Compound, Method, Remark, Result
CHCHCCHCC* → CCHCC* + C₂H₂* on Ir(100), rev-vdW-DF2, -, length of the breaking C-C bond at the TS 2.07 Å; magnitude of the TS imaginary frequency with the slab atoms held fixed 437 cm⁻¹; net Bader charge of the adsorbate at the transition state -1.03 e; zero-point vibrational energy correction to the forward reaction barrier -0.07 eV
the reaction CHC* → CH* + C* on Al/Ru-terminated RuAl(110), rev-vdW-DF2, -, length of the breaking C-C bond at the TS 2.04 Å; magnitude of the TS imaginary frequency with the slab atoms held fixed 356 cm⁻¹; net Bader charge of the adsorbate at the transition state -1.79 e; zero-point vibrational energy correction to the forward reaction barrier -0.06 eV
CHCCHCH(O)CC* → CHCCHCHO* + C2* on Rh(100), rev-vdW-DF2, the saddle has no imaginary mode on a rigid slab, length of the breaking C-C bond at the TS 2.59 Å; net Bader charge of the adsorbate at the transition state -1.10 e; zero-point vibrational energy correction to the forward reaction barrier -0.08 eV